Calculated properties

When the (111) surface of W24N47Br in P1 is calculated with r2SCAN meta-GGA (remark: perhaps lowered by a distortion), the E_surf is 1.45 J/m^2.

When the (10-11) surface of (NH4)6Rb3Mg7Ru2F27 in R-3 is calculated with r2SCAN meta-GGA (remark: perhaps lowered by a distortion), the E_surf is 0.80 J/m^2.

We ran r2SCAN meta-GGA on the YPt3Cu6Au3(1 0 0) surface in Imm2 and found that its E_surf is 1.46 J/m^2.

When the (2 0 1) facet of arsenic(II) sulfide (As4S4) in C2/c is calculated with r²SCAN+rVV10, the E_surf is 0.19 J/m^2.

We ran r2SCAN meta-GGA on the (111) surface of Ir2Ga2Sn in Pbcn and found that its E_surf is 1.43 J/m^2.

We ran r2SCAN meta-GGA on the antiperovskite Ca3PbO(1 1 0) surface in Pm-3m and found that its E_surf is 0.91 J/m^2.

We ran r2SCAN meta-GGA on the Ge2Si(0 0 1) surface in P-42m and found that its E_surf is 1.19 J/m^2.

We ran r2SCAN meta-GGA on the CuInZrS3(0 1 0) surface in Cmcm and found that its E_surf is 0.17 J/m^2.

When the Nb3W2Si3C(11-20) surface in P6_3/mcm is calculated with r2SCAN meta-GGA, the E_surf is 2.30 J/m^2.

When the GdSi62P(11-20) surface in R3m is calculated with r2SCAN meta-GGA (remark: may be polar), the E_surf is 1.46 J/m^2.

We ran r2SCAN meta-GGA on the SmFe2Si2(1 0 5) surface in I4/mmm (spin-paired calculation) and found that its E_surf is 1.91 J/m^2.

When the Pd4Bi(10-14) surface in R-3m is calculated with r2SCAN meta-GGA, the E_surf is 1.13 J/m^2.